Simulation summary

Q: What does r2SCAN meta-GGA give for O6 Sc1 Sr2 Ti1 (C2/m, no. 12)?
A: The Fermi-level density of states is 0.37 per eV per atom.